Crystal & Space group & System & Theory & Remark & Result \\
\hline
Hf5AuBi2 & I4/mcm & - & r2SCAN+rVV10 & - & volume 21.6 Å³/atom \\
Ba4SrFeOs2O12 & P4 & element: Sr & HSE06, harmonic & - & lowest optical phonon at Γ (negative if imaginary) by HSE06 46 cm⁻¹; highest phonon at Γ without the LO shift by HSE06 851 cm⁻¹; lowest phonon among the waves that double the cell (negative if imaginary) by HSE06 40 cm⁻¹; most imaginary phonon (negative, or 0 if there is none) by HSE06 0 cm⁻¹; top of the phonon spectrum by HSE06 854 cm⁻¹; mean phonon frequency by HSE06 289 cm⁻¹ \\
RuAl2 & P63/mmc & - & HSE06+D3 & - & formation energy -0.27 eV/atom \\
VF2 & Pbcn & - & HSE06 & - & largest atomic moment 2.29 μB; magnetisation 0.00 T; lead of parallel spins over the best other order -21 meV per magnetic atom \\
B2SbP & I-42d & - & r2SCAN & - & density 4.99 g/cm³; energy above competing phases 284 meV/atom; cohesive energy 4.59 eV/atom \\
Na2In2Mo9Se11 & C2/c & - & HSE06 & - & calculated band gap 1.34 eV \\
La3BiTe2 & P-3m1 & (01-14) slab & r2SCAN+rVV10 & - & surface energy 0.60 J/m2 \\
ZnSb2 & P21/c & (120) surface & r2SCAN & perhaps lowered by a distortion & surface energy 0.41 J/m2 \\
BaS8 & C2 & - & r2SCAN & - & shear modulus 6 GPa; Young's modulus 16 GPa \\
InI3 & P-3 & temperature: 300 & PET-MAD, anharmonic (SCPH), on a structure that the potential relaxed and DFT didn't & - & lowest static frequency in the superlattice at 300 K by SCPH in a learned potential 12 cm⁻¹; static frequency of the softest mode that doubles the cell at 300 K by SCPH in a learned potential 21 cm⁻¹; anharmonicity σ, with zero-point motion, at 300 K by SCPH in a learned potential 0.34; vibrational free energy at 300 K by SCPH in a learned potential -82.2 meV per atom; anharmonicity σ, without zero-point motion, at 300 K by SCPH in a learned potential 0.34 \\
SrAl2Ge2 & P-3m1 & (01-11) slab & r2SCAN+rVV10 & - & work function 3.43 eV \\
TiW5Re2 & R-3m & - & r2SCAN & - & calculated band gap 0.00 eV \\
HfTaC2 & I41/amd & (100) slab & r2SCAN & - & surface energy 1.72 J/m2 \\
BeAlB & F-43m & temperature: 300, grain: 20, mass of: Be, mass: 3.0 & Boltzmann equation in r2SCAN+rVV10, with Be's mass set to 3 & without scattering by electrons & mean lattice thermal conductivity at 300 K by the Boltzmann equation in r2SCAN, with one element's mass changed 46.00 W/(m K); lattice thermal conductivity in its best direction at 300 K by the Boltzmann equation in r2SCAN, with one element's mass changed 46.00 W/(m K); lattice thermal conductivity in its worst direction at 300 K by the Boltzmann equation in r2SCAN, with one element's mass changed 46.00 W/(m K); ratio of the best direction's lattice thermal conductivity to the worst's at 300 K by the Boltzmann equation in r2SCAN, with one element's mass changed 1.00; mean lattice thermal conductivity with one isotope of each element at 300 K by the Boltzmann equation in r2SCAN, with one element's mass changed 46.83 W/(m K); lattice thermal conductivity along a at 300 K by the Boltzmann equation in r2SCAN, with one element's mass changed 46.00 W/(m K) \\
Sr3Ca2YAlSn5O18 & P21 & (100) slab & r2SCAN & - & surface energy 1.38 J/m2 \\
Zn4Sn2SeS3Cl8 & P2/c & - & r2SCAN & - & shear modulus 9 GPa; Young's modulus 23 GPa \\